Calculated properties

hexagonal ZrB$_{2}$ (zirconium boride) (P6/mmm), structure type AlB$_{2}$, tensile axis ∥ [2$\bar{1}$$\bar{1}$0], other σ$_{ij}$ = 0 | RPBE (remark: not checked against measurements; in r2SCAN an instability sets in before the peak) | engineering strain corresponding to the ideal tensile strength 25 %
bulk AlAs (F-43m) in which Mg substitutes for 6.25% of the Al (N_Mg = 1.4×10²¹ cm⁻³), periodic charge-neutral doping, pristine r2SCAN lattice constants, SOC not included | LAK on r2SCAN geometries (remark: not checked against measurements) | ratio of free-hole concentration to dopant concentration 1